DFT results

trigonal Sc₂S₂Te (P3̄m1) / r2SCAN / hole mass (harmonic mean over directions) 0.343 m_e
monoclinic Te₄O₄SeS₃ (Cm) / rVV10 / hole mass (harmonic mean over directions) 0.661 m_e / shear modulus (Hill average) 20.69 GPa / Young's modulus (Hill average) 51.00 GPa / highest zone-centre vibration of the computed cell 558.6 cm⁻¹ / energy of mixing from TeOSe and TeOS in the P21/m structure 1.396 meV/atom / Poisson's ratio (Hill average) 0.232
tetragonal PoAlGaO₄ (I4̄m2) / r2SCAN / hole mass (harmonic mean over directions) 1.338 m_e
orthorhombic FrAgS (Cmcm) / r2SCAN+rVV10 / hole mass (harmonic mean over directions) 0.514 m_e
monoclinic NaAsSe₃ (C2/m) / HLE17 (remark: doubtful) / hole mass (harmonic mean over directions) 0.691 m_e
monoclinic ordered GaP₀.₈Sb₀.₂ (Cm) / N12 (remark: doubtful) / hole mass (harmonic mean over directions) 0.296 m_e
MgCd3SeTe3 (R3m) / r2SCAN / hole mass (harmonic mean over directions) 0.277 m_e
tetragonal Ba₂SeH₂ (I4/mmm) / HISS (remark: doubtful) / hole mass (harmonic mean over directions) 1.958 m_e
Ag2SiSe2Te (Cmc21) / r2SCAN (remark: doubtful) / hole mass (harmonic mean over directions) 0.597 m_e
YScAl2O6 (R-3) / TASK / hole mass (harmonic mean over directions) 1.495 m_e
trigonal BeCd₃SeTe₃ (P3m1) / r2SCAN / hole mass (harmonic mean over directions) 0.312 m_e
Sr5AsP7 (Cm) / PBEsol / hole mass (harmonic mean over directions) 0.593 m_e / shear modulus (Hill average) 32.26 GPa / Young's modulus (Hill average) 79.26 GPa / Poisson's ratio (Hill average) 0.228 / longitudinal speed of sound in a polycrystal 4.992 km/s
monoclinic LiCu₂VSe₂S₂ (P2) / PBEsol (remark: doubtful) / hole mass (harmonic mean over directions) 0.669 m_e
rhombohedral Ti₂Sn₃C₅ (R3m) / r2SCAN / hole mass (harmonic mean over directions) 0.423 m_e
In2AlGaB2As6 (P1) / PBEsol (remark: doubtful: the gap is so narrow that the bands may be inverted) / hole mass (harmonic mean over directions) 0.091 m_e
CdScAsS (R3m) / mBJ / hole mass (harmonic mean over directions) 1.982 m_e